* Ir(cod)Cp adsorbed on Ir(211) precovered with 7.7 CO per nm², 1.82 nm² cell, cod: 1,5-cyclooctadiene: rev-vdW-DF2 q_Bader(ads) 0.38 e, change in surface work function after adsorption -1.15 eV, maximum harmonic vibrational wavenumber of the adsorbate 3164 cm-1
* Ru(Me-amd)2(CO)2 adsorbed on Ru(0001) precovered with 5.7 CO per nm², 1.59 nm² cell, Me-amd: N,N'-dimethylacetamidinate: rev-vdW-DF2 q_Bader(ads) -0.49 e, change in surface work function after adsorption -0.99 eV, maximum harmonic vibrational wavenumber of the adsorbate 3095 cm-1
* Si3H8 adsorbed on Si-terminated Mo3Si(110) precovered with 3.0 CO per nm², 1.35 nm² cell: rev-vdW-DF2 (remark: it may split as it lands) q_Bader(ads) -0.42 e, change in surface work function after adsorption -0.17 eV, maximum harmonic vibrational wavenumber of the adsorbate 2127 cm-1
* HCO adsorbed on Rh(211) precovered with 2.8 CH2CHCH2 per nm², 1.07 nm² cell: rev-vdW-DF2 (remark: an adsorbed state may be short-lived) q_Bader(ads) -0.44 e, change in surface work function after adsorption 0.06 eV, maximum harmonic vibrational wavenumber of the adsorbate 2879 cm-1
* CH3* on Si-terminated C54-TiSi2(111) precovered by Cl* at 10.3 nm⁻², supercell area of 1.36 nm²: rev-vdW-DF2 (remark: the surface itself rearranges; the layer rearranges into a lower form than its reference; an adsorbed state may be short-lived; the layer has a lower arrangement that the search missed; may include a further rebuilding of the surface) q_Bader(ads) -0.58 e, change in surface work function after adsorption -0.17 eV, maximum harmonic vibrational wavenumber of the adsorbate 3064 cm-1
* Ru(cyclo[CCHCHCHCHCH]) adsorbed on Ru/Si-terminated CsCl-type RuSi(110) precovered with 14.4 Si per nm², supercell area of 0.97 nm²: rev-vdW-DF2 (remark: the surface itself rearranges) q_Bader(ads) -1.27 e, change in surface work function after adsorption -0.40 eV, maximum harmonic vibrational wavenumber of the adsorbate 3096 cm-1
* CO adsorbed on Si-terminated tetragonal WSi2(112) precovered with 9.6 CO per nm², 1.24 nm² cell: rev-vdW-DF2 (remark: the surface itself rearranges; an adsorbed state may be short-lived; the layer has a lower arrangement that the search missed; the search may have missed a lower arrangement of the layer; may include a further rebuilding of the surface; the layer is metastable) q_Bader(ads) -0.45 e, change in surface work function after adsorption -0.10 eV, maximum harmonic vibrational wavenumber of the adsorbate 1893 cm-1
* Co(iPr-amd)2 adsorbed on Si-terminated CoSi2(111) precovered with 6.1 Co per nm², 1.49 nm² cell, iPr-amd: N,N'-diisopropylacetamidinate: rev-vdW-DF2 (remark: the program warned about an electronic state) q_Bader(ads) -0.95 e, change in surface work function after adsorption -1.47 eV, maximum harmonic vibrational wavenumber of the adsorbate 3124 cm-1